Ti₃O (Cmmm, #65) by MACE-MPA-0 (machine-learned potential) => formation energy -1.41 eV per atom
ZnAu (I4₁/amd, #141) by WC => formation energy -0.24 eV per atom [experimental value: ZnAu (Pm-3m): formation enthalpy = -46.1 kJ/mol (298 K)]
In₂CdCu₂Se₃S₂ (Cm, #8) by r2SCAN+rVV10 (remark: doubtful: it includes the strain energy of another functional's geometry) => formation energy -0.61 eV per atom
Sc8CuRuRh2 (I4/mmm) by PET-MAD-S 1.6 (machine-learned potential) => formation energy -0.52 eV per atom
NbKTe₂ (P6₃/mmc, #194) by r2SCAN => formation energy -0.79 eV per atom
Ga₂AlRb₃O₆ (C2/m, #12) by MACE-MPA-0 (machine-learned potential) => formation energy -1.89 eV per atom
Al₄PAs₂Sb (P4̄m2, #115) by TPSS => formation energy -0.40 eV per atom
AlAuInCa (Cmc2₁, #36) by PBEsol => formation energy -0.58 eV per atom